Q: What does LAK on r2SCAN+rVV10 geometries give for HfS2 in space group P-3m1 doped to 1.7×10²¹ cm⁻³ with Re on the Hf sublattice (11.1% of sites) (bulk layered crystal, periodic array of neutral dopants, at the undoped r2SCAN+rVV10 lattice, no spin-orbit coupling) (remark: not checked against measurements)?
A: The mean energy of the second-lowest minority-spin Re d level in the conduction band (above the valence band edge) is 3.35 eV, the bottom of the second-lowest minority-spin Re d level in the conduction band (above the valence band edge) is 3.13 eV, the top of the second-lowest minority-spin Re d level in the conduction band (above the valence band edge) is 3.74 eV, the filling of the second-lowest minority-spin Re d level in the conduction band is 0.0 % and the share on Re of the second-lowest minority-spin Re d level in the conduction band is 34 %.